Computed values

Be2SiSe4 (space group I-4) | r2SCAN+rVV10 | bulk modulus 62 GPa
BaFe2S4 (space group I422) | r2SCAN | bulk modulus 35 GPa
GeNb2MoO10 (space group P-4) | HSE06 | computed direct gap Eg^dir 3.61 eV
CrTc2O2F7 (space group C2/c), (100) facet | r2SCAN | surface energy per unit area 0.82 J m-2
beta-Sn (space group I41/amd) | the RPA on formation and cohesion (on r2SCAN's orbitals) (remark: from white Sn) | formation energy from exact exchange plus RPA correlation (EXX+RPA) 0.01 eV/atom [lab value: Sn (grey, Fd-3m): formation enthalpy -2.09 kJ/mol, or -0.0217 eV/atom (298 K, relative to white Sn)]
Ba2Zn11Mn2As2Te6Se6 (space group P-4m2) | r2SCAN+rVV10 | rigidity modulus 26 GPa | E-modulus 68 GPa
Co2NiIn7 (space group I4/mmm) | r2SCAN | rigidity modulus 45 GPa | E-modulus 115 GPa
KLaNiN2 (space group Pmmn) | r2SCAN | ρ_calc 4.25 g/cm³ | E_hull (compound itself excluded from the hull) 94 meV per atom | cohesive energy (E_coh) 4.42 eV/atom | electronic density of states at the Fermi level N(EF) 0.29 per eV per atom
α-B2O3 (space group P3121) | derived from r2SCAN and from diffusion Monte Carlo on cohesion (with LDA's fixed nodes) | E_coh/V (DMC) 0.733 eV/Å³
cinnabar-type HgSe (space group P3221) | HSE06 | computed direct gap Eg^dir 1.49 eV [lab value: HgSe (F-43m): band gap 0.0 eV (zero-gap material)]
Li3C2Br (space group Cm) | r2SCAN | ΔHf -0.58 eV/atom
copper antimony diselenide (space group Pm) | r2SCAN+rVV10 | ρ_calc 5.77 g/cm³ | cohesive energy (E_coh) 3.25 eV/atom
YVI5 (space group C2/m) | r2SCAN+U+rVV10 | cell volume per atom 37.8 Å^3/atom
Ir2MoO7 (space group P21/c) | r2SCAN+rVV10 | ρ_calc 8.60 g/cm³ | E_hull (compound itself excluded from the hull) 61 meV per atom | cohesive energy (E_coh) 5.48 eV/atom | electronic density of states at the Fermi level N(EF) 0.27 per eV per atom
Sb2Si2Te15 (space group P-31m), nonmagnetic calculation | r2SCAN+rVV10 | computed energy band gap 0.52 eV
FrFe2Cl7 (space group P21/m) | r2SCAN+U | magnetic moment per atom 0.00 μB/atom